{"formula": "amorphous ternary oxide containing indium and zinc in a mole ratio of 1 to 5", "case": "H atom (of a hydroxyl; nearest O at 0.993 and 1.67 Å; its O has Zn at 1.97 Å (which has 4 O), Zn at 2.09 Å (4 O), Zn at 2.22 Å (5 O)) at interstitial H (charge +1; as a hydroxyl; nearest metals Zn at 2.3 Å, Zn at 2.4 Å, Zn at 2.5 Å, Zn at 2.5 Å and Zn at 2.8 Å)", "xc": "r²SCAN", "remark": "such values missed their lab check, which had only other elements; a learned potential made the glass", "²H C_Q [MHz]": 0.208, "asymmetry η_Q of the quadrupole coupling tensor": 0.06}
{"formula": "non-crystalline Ga2O3", "case": "H atom (of a hydroxyl; nearest O at 0.967 and 2.06 Å; its O has Ga at 1.87 Å (which has 4 O), Ga at 1.98 Å (5 O)) at interstitial H (charge +1; as a hydroxyl; nearest metals Ga at 2.4 Å, Ga at 2.4 Å, Ga at 2.8 Å, Ga at 3.0 Å and Ga at 3.3 Å)", "xc": "r²SCAN", "remark": "such values missed their lab check, which had only other elements; a learned potential made the glass", "²H C_Q [MHz]": 0.290, "asymmetry η_Q of the quadrupole coupling tensor": 0.08}
{"formula": "amorphous ternary oxide containing indium and gallium in a mole ratio of 3 to 1", "case": "H atom (of a hydroxyl; nearest O at 0.972 and 2.37 Å; its O has In at 2.17 Å (which has 6 O), In at 2.20 Å (6 O)) at interstitial H (charge -1; as a hydroxyl; nearest metals In at 2.4 Å, In at 2.6 Å, In at 2.8 Å, In at 2.8 Å and In at 3.5 Å)", "xc": "LAK on r2SCAN geometries", "remark": "such values missed their lab check, which had only other elements; a learned potential made the glass; it may ionize in a larger cell; metals trap two of the electrons, and in HSE06 such forms are almost never as stable as charge +1; includes a lasting rearrangement of the glass", "²H C_Q [MHz]": 0.280, "asymmetry η_Q of the quadrupole coupling tensor": 0.06}
{"formula": "amorphous ternary oxide containing gallium and zinc in a mole ratio of 2 to 1", "case": "H atom (neighbours Zn at 1.75 Å (which has 2 O), Ga at 1.82 Å (4 O), Zn at 2.19 Å (4 O); nearest O at 2.32 and 2.37 Å) at an O vacancy with one H 2.3 Å away (charge -1; as H on metal; the missing O was bonded to 2 Ga and 1 Zn; the metals nearest to the vacant site are Zn at 1.2 Å, Ga at 1.7 Å, Ga at 2.5 Å, Ga at 3.0 Å and Ga at 3.1 Å)", "xc": "LAK on r2SCAN geometries", "remark": "such values missed their lab check, which had only other elements; a learned potential made the glass; metals trap two of the electrons", "²H C_Q [MHz]": 0.037, "asymmetry η_Q of the quadrupole coupling tensor": 0.62}
{"formula": "amorphous multicomponent oxide with In, Ga and Zn cations in a mole ratio of 3:2:1", "case": "H atom (neighbours Ga at 1.59 Å (which has 5 O); nearest O at 2.65 and 2.70 Å) at interstitial H (charge -1; as H on metal; nearest metals Ga at 1.6 Å, Ga at 2.9 Å, In at 3.0 Å, Zn at 3.5 Å and Ga at 3.5 Å)", "xc": "LAK on r2SCAN geometries", "remark": "such values missed their lab check, which had only other elements; a learned potential made the glass; usually not the lowest form at this charge", "²H C_Q [MHz]": 0.070, "asymmetry η_Q of the quadrupole coupling tensor": 0.04}
{"formula": "amorphous multicomponent oxide with In, Ga and Zn cations in a mole ratio of 10:1:1", "case": "H atom (of a hydroxyl; nearest O at 0.968 and 2.57 Å; its O has Zn at 2.02 Å (which has 4 O), In at 2.31 Å (6 O), In at 2.33 Å (6 O)) at an O vacancy holding two H (charge +2; as one H on metal and a hydroxyl; the missing O was bonded to 2 Ga and 1 Zn; nearest metals Ga at 1.8 Å, Zn at 1.9 Å, Ga at 2.8 Å, Ga at 3.2 Å and In at 3.5 Å)", "xc": "r²SCAN", "remark": "such values missed their lab check, which had only other elements; a learned potential made the glass", "²H C_Q [MHz]": 0.297, "asymmetry η_Q of the quadrupole coupling tensor": 0.02}
{"formula": "amorphous In-Ga-Zn oxide (In:Ga:Zn = 1:1:2)", "case": "H atom (neighbours In at 1.80 Å (which has 4 O), Zn at 1.97 Å (4 O); nearest O at 2.50 and 2.63 Å) at an O vacancy holding two H (charge 0; as two H on metals; the missing O was bonded to 1 In, 1 Ga and 2 Zn; nearest metals In at 2.1 Å, Zn at 2.1 Å, Zn at 2.1 Å, Ga at 2.5 Å and Zn at 3.4 Å)", "xc": "HSE06 on r2SCAN geometries", "remark": "such values missed their lab check, which had only other elements; a learned potential made the glass", "²H C_Q [MHz]": 0.059, "asymmetry η_Q of the quadrupole coupling tensor": 0.06}
{"formula": "amorphous In-Zn oxide (In:Zn = 1:2)", "case": "H atom (neighbours Zn at 1.62 Å (which has 4 O), In at 1.82 Å (4 O); nearest O at 2.58 and 2.59 Å) at an O vacancy holding two H (charge 0; as two H on metals; the missing O was bonded to 1 In and 3 Zn; nearest metals Zn at 1.8 Å, In at 1.8 Å, Zn at 2.2 Å, Zn at 2.7 Å and In at 3.2 Å)", "xc": "r²SCAN", "remark": "such values missed their lab check, which had only other elements; a learned potential made the glass", "²H C_Q [MHz]": 0.096, "asymmetry η_Q of the quadrupole coupling tensor": 0.08}
{"formula": "amorphous Ga-Zn oxide (Ga:Zn = 5:1)", "case": "H atom (neighbours Ga at 1.60 Å (which has 3 O); nearest O at 2.41 and 2.46 Å) at an O vacancy holding one H (charge -1; as H on metal; the missing O was bonded to 3 Ga; nearest metals Ga at 1.5 Å, Ga at 1.5 Å, Ga at 1.8 Å, Ga at 3.3 Å and Ga at 3.5 Å)", "xc": "HSE06 on r2SCAN geometries", "remark": "such values missed their lab check, which had only other elements; a learned potential made the glass; metals trap two of the electrons", "²H C_Q [MHz]": 0.073, "asymmetry η_Q of the quadrupole coupling tensor": 0.15}
{"formula": "amorphous multicomponent oxide with In, Ga and Zn cations in a mole ratio of 2:1:3", "case": "H atom (neighbours Zn at 1.61 Å (which has 3 O), Zn at 1.86 Å (4 O); nearest O at 2.46 and 2.51 Å) at an O vacancy holding one H (charge -1; as H on metal; the missing O was bonded to 2 In and 2 Zn; nearest metals In at 1.4 Å, In at 2.3 Å, Zn at 2.4 Å, Zn at 3.1 Å and Zn at 3.1 Å)", "xc": "LAK on r2SCAN geometries", "remark": "such values missed their lab check, which had only other elements; a learned potential made the glass; it may ionize in a larger cell; metals trap two of the electrons, and in HSE06 such forms are almost never as stable as charge +1", "²H C_Q [MHz]": 0.050, "asymmetry η_Q of the quadrupole coupling tensor": 0.64}
{"formula": "amorphous ternary oxide containing indium and zinc in a mole ratio of 2 to 1", "case": "H atom (of a hydroxyl; nearest O at 0.965 and 2.47 Å; its O has Zn at 2.01 Å (which has 5 O), Zn at 2.15 Å (5 O), In at 2.19 Å (6 O)) at interstitial H (charge -1; as a hydroxyl; nearest metals Zn at 2.4 Å, In at 2.5 Å, Zn at 2.8 Å, Zn at 2.8 Å and Zn at 2.9 Å)", "xc": "r²SCAN", "remark": "such values missed their lab check, which had only other elements; a learned potential made the glass; it may ionize in a larger cell; metals trap two of the electrons, and in HSE06 such forms are almost never as stable as charge +1; includes a lasting rearrangement of the glass", "²H C_Q [MHz]": 0.306, "asymmetry η_Q of the quadrupole coupling tensor": 0.04}
{"formula": "amorphous multicomponent oxide with In, Ga and Zn cations in a mole ratio of 1:3:6", "case": "H atom (of a hydroxyl; nearest O at 0.997 and 1.64 Å; its O has Zn at 2.01 Å (which has 4 O), Zn at 2.01 Å (4 O), Ga at 2.03 Å (5 O)) at interstitial H (charge +1; as a hydroxyl; nearest metals Zn at 2.3 Å, Zn at 2.4 Å, Ga at 2.5 Å, Zn at 2.6 Å and Ga at 2.7 Å)", "xc": "LAK on r2SCAN geometries", "remark": "such values missed their lab check, which had only other elements; a learned potential made the glass", "²H C_Q [MHz]": 0.194, "asymmetry η_Q of the quadrupole coupling tensor": 0.05}
{"formula": "amorphous ternary oxide containing indium and gallium in a mole ratio of 1 to 1", "case": "H atom (neighbours Ga at 1.55 Å (which has 4 O), In at 2.02 Å (6 O); nearest O at 2.23 and 2.39 Å) at interstitial H (charge -1; as H on metal; nearest metals Ga at 1.5 Å, In at 2.0 Å, In at 2.8 Å, Ga at 3.1 Å and In at 3.5 Å)", "xc": "HSE06 on r2SCAN geometries", "remark": "such values missed their lab check, which had only other elements; a learned potential made the glass; usually not the lowest form at this charge", "²H C_Q [MHz]": 0.104, "asymmetry η_Q of the quadrupole coupling tensor": 0.10}
{"formula": "amorphous Ga-Zn oxide (Ga:Zn = 1:1)", "case": "H atom (neighbours Zn at 1.62 Å (which has 3 O), Zn at 1.69 Å (3 O); nearest O at 2.52 and 2.60 Å) at interstitial H (charge -1; as H on metal; nearest metals Zn at 1.6 Å, Zn at 1.7 Å, Ga at 3.2 Å, Ga at 3.2 Å and Ga at 3.5 Å)", "xc": "LAK on r2SCAN geometries", "remark": "such values missed their lab check, which had only other elements; a learned potential made the glass; usually not the lowest form at this charge; includes a lasting rearrangement of the glass", "²H C_Q [MHz]": 0.089, "asymmetry η_Q of the quadrupole coupling tensor": 0.13}
{"formula": "amorphous ternary oxide containing gallium and zinc in a mole ratio of 1 to 5", "case": "H atom (neighbours Zn at 1.61 Å (which has 3 O), Zn at 1.67 Å (3 O); nearest O at 2.75 and 2.76 Å) at interstitial H (charge -1; as H on metal; nearest metals Zn at 1.6 Å, Zn at 1.7 Å, Ga at 3.3 Å, Zn at 3.4 Å and Zn at 3.5 Å)", "xc": "r²SCAN", "remark": "such values missed their lab check, which had only other elements; a learned potential made the glass; usually not the lowest form at this charge; includes a lasting rearrangement of the glass", "²H C_Q [MHz]": 0.068, "asymmetry η_Q of the quadrupole coupling tensor": 0.50}
{"formula": "amorphous ternary oxide containing indium and zinc in a mole ratio of 5 to 1", "case": "H atom (of a hydroxyl; nearest O at 0.970 and 2.16 Å; its O has Zn at 2.18 Å (which has 5 O), In at 2.27 Å (6 O), In at 2.37 Å (6 O)) at interstitial H (charge -1; as a hydroxyl; nearest metals In at 2.4 Å, Zn at 2.5 Å, In at 2.7 Å, In at 2.9 Å and In at 2.9 Å)", "xc": "LAK on r2SCAN geometries", "remark": "such values missed their lab check, which had only other elements; a learned potential made the glass; it may ionize in a larger cell; metals trap two of the electrons, and in HSE06 such forms are almost never as stable as charge +1", "²H C_Q [MHz]": 0.283, "asymmetry η_Q of the quadrupole coupling tensor": 0.02}
{"formula": "non-crystalline In2O3", "case": "H atom (neighbours In at 2.05 Å (which has 4 O), In at 2.08 Å (5 O), In at 2.44 Å (5 O); nearest O at 2.56 and 2.65 Å) at interstitial H (charge -1; as H on metal; nearest metals In at 2.0 Å, In at 2.1 Å, In at 2.4 Å, In at 2.8 Å and In at 3.3 Å)", "xc": "HSE06 on r2SCAN geometries", "remark": "such values missed their lab check, which had only other elements; a learned potential made the glass; usually not the lowest form at this charge", "²H C_Q [MHz]": -0.024, "asymmetry η_Q of the quadrupole coupling tensor": 0.57}
{"formula": "amorphous multicomponent oxide with In, Ga and Zn cations in a mole ratio of 1:2:1", "case": "H atom (of a hydroxyl; nearest O at 0.980 and 2.12 Å; its O has Ga at 1.89 Å (which has 4 O), Ga at 1.99 Å (5 O)) at interstitial H (charge -1; as a hydroxyl; nearest metals Ga at 2.4 Å, Ga at 2.4 Å, In at 2.8 Å, Ga at 2.9 Å and Ga at 3.0 Å)", "xc": "HSE06 on r2SCAN geometries", "remark": "such values missed their lab check, which had only other elements; a learned potential made the glass; it may ionize in a larger cell; metals trap two of the electrons, and in HSE06 such forms are almost never as stable as charge +1; includes a lasting rearrangement of the glass", "²H C_Q [MHz]": 0.251, "asymmetry η_Q of the quadrupole coupling tensor": 0.14}
{"formula": "amorphous In-Ga-Zn oxide (In:Ga:Zn = 5:1:6)", "case": "H atom (of a hydroxyl; nearest O at 1.032 and 1.50 Å; its O has In at 2.18 Å (which has 5 O), In at 2.26 Å (6 O), In at 2.26 Å (6 O)) at interstitial H (charge +1; as a hydroxyl; nearest metals In at 2.4 Å, Zn at 2.5 Å, In at 2.6 Å, In at 2.7 Å and In at 3.0 Å)", "xc": "LAK on r2SCAN geometries", "remark": "such values missed their lab check, which had only other elements; a learned potential made the glass", "²H C_Q [MHz]": 0.122, "asymmetry η_Q of the quadrupole coupling tensor": 0.15}
{"formula": "amorphous multicomponent oxide with In, Ga and Zn cations in a mole ratio of 3:1:2", "case": "H atom (neighbours Zn at 1.67 Å (which has 3 O), In at 1.96 Å (5 O); nearest O at 2.42 and 2.65 Å) at an O vacancy holding one H (charge -1; as H on metal; the missing O was bonded to 1 In and 2 Zn; nearest metals Zn at 1.8 Å, In at 1.9 Å, Zn at 1.9 Å, In at 3.1 Å and Ga at 3.5 Å)", "xc": "LAK on r2SCAN geometries", "remark": "such values missed their lab check, which had only other elements; a learned potential made the glass; it may ionize in a larger cell; metals trap two of the electrons, and in HSE06 such forms are almost never as stable as charge +1; the sign means little, as η is near 1", "²H C_Q [MHz]": 0.040, "asymmetry η_Q of the quadrupole coupling tensor": 0.91}
{"formula": "amorphous multicomponent oxide with In, Ga and Zn cations in a mole ratio of 1:4:1", "case": "H atom (neighbours Zn at 1.73 Å (which has 3 O), Ga at 1.77 Å (4 O); nearest O at 2.51 and 2.59 Å) at an O vacancy holding two H (charge 0; as two H on metals; the missing O was bonded to 1 In, 1 Ga and 1 Zn; nearest metals Zn at 2.1 Å, Ga at 2.2 Å, In at 2.6 Å, Ga at 2.8 Å and Zn at 3.1 Å)", "xc": "LAK on r2SCAN geometries", "remark": "such values missed their lab check, which had only other elements; a learned potential made the glass", "²H C_Q [MHz]": 0.070, "asymmetry η_Q of the quadrupole coupling tensor": 0.07}
{"formula": "amorphous In-Ga-Zn oxide (In:Ga:Zn = 1:1:4)", "case": "H atom (of a hydroxyl; nearest O at 0.997 and 1.70 Å; its O has Zn at 2.03 Å (which has 5 O), Zn at 2.06 Å (4 O), In at 2.33 Å (6 O)) at interstitial H (charge +1; as a hydroxyl; nearest metals Zn at 2.4 Å, In at 2.5 Å, Zn at 2.5 Å, In at 2.6 Å and Zn at 2.7 Å)", "xc": "HSE06 on r2SCAN geometries", "remark": "such values missed their lab check, which had only other elements; a learned potential made the glass; includes a lasting rearrangement of the glass", "²H C_Q [MHz]": 0.199, "asymmetry η_Q of the quadrupole coupling tensor": 0.09}
{"formula": "amorphous ternary oxide containing indium and gallium in a mole ratio of 2 to 1", "case": "H atom (neighbours Ga at 1.65 Å (which has 4 O), In at 2.18 Å (5 O); nearest O at 2.38 and 2.54 Å) at an O vacancy holding one H (charge +1; as H on metal; the missing O was bonded to 1 In and 2 Ga; nearest metals In at 1.6 Å, Ga at 1.9 Å, Ga at 3.2 Å, In at 3.2 Å and Ga at 3.3 Å)", "xc": "LAK on r2SCAN geometries", "remark": "such values missed their lab check, which had only other elements; a learned potential made the glass; includes a lasting rearrangement of the glass", "²H C_Q [MHz]": 0.055, "asymmetry η_Q of the quadrupole coupling tensor": 0.41}
{"formula": "amorphous multicomponent oxide with In, Ga and Zn cations in a mole ratio of 3:1:1", "case": "H atom (of a hydroxyl; nearest O at 0.984 and 1.82 Å; its O has Zn at 1.96 Å (which has 4 O), Zn at 2.06 Å (4 O), In at 2.22 Å (6 O)) at interstitial H (charge +1; as a hydroxyl; nearest metals Zn at 2.4 Å, Zn at 2.4 Å, In at 2.7 Å, In at 2.9 Å and Ga at 3.0 Å)", "xc": "r²SCAN", "remark": "such values missed their lab check, which had only other elements; a learned potential made the glass", "²H C_Q [MHz]": 0.235, "asymmetry η_Q of the quadrupole coupling tensor": 0.06}